Simulation summary

Within r2SCAN with dielectric-dependent hybrid r2SCAN band edges, Si3N4/GaN(000-1) (remark: this method missed its lab check) is found to have a valence band step from the insulator to the semiconductor of 0.14 eV and an E_c(insulator) − E_v(semiconductor) of 4.67 eV. As measured, the interface of GaN with Si3N4 has a valence band offset of 0.6 eV (Si3N4's edge is the higher, MBE film, in situ XPS). CaSi in contact with Si(111), with As segregation was studied in r2SCAN meta-GGA, where its interfacial energy σ equals 0.15 J/m^2. Within r2SCAN+rVV10, the Sb(0001)/VSi2(0001) interface is found to have a W_sep of 1.26 J/m^2, a Young–Dupré contact angle of 0 deg and an interfacial distance of 2.27 Å. crystalline Hf/ZrO2, interfacial oxygen 4.5 nm⁻² was studied in r2SCAN meta-GGA (remark: a learned potential made the glass; this method failed its lab check), where its WF_eff equals 3.390 eV.